Simulation summary

* clean GaSb(110), neutral Mg atom on Ga's site, 1.58 nm² cell: r²SCAN+rVV10 mean length of the Mg atom's bonds to the host (in the top atomic layer) 2.77 Å, mean length of the Mg atom's bonds to the host (in the second atomic layer) 2.81 Å, mean length of the Mg atom's bonds to the host (in the third atomic layer) 2.75 Å, mean length of the Mg atom's bonds to the host (in the fourth atomic layer) 2.74 Å, mean length of the Mg atom's bonds to the host (in the sixth atomic layer) 2.73 Å
* bare AlAs(110), neutral Mg atom on Al's site, 1.36 nm² cell: r²SCAN+rVV10 mean length of the Mg atom's bonds to the host (in the top atomic layer) 2.55 Å, mean length of the Mg atom's bonds to the host (in the second atomic layer) 2.59 Å, mean length of the Mg atom's bonds to the host (in the third atomic layer) 2.57 Å, mean length of the Mg atom's bonds to the host (in the fourth atomic layer) 2.56 Å, mean length of the Mg atom's bonds to the host (in the sixth atomic layer) 2.56 Å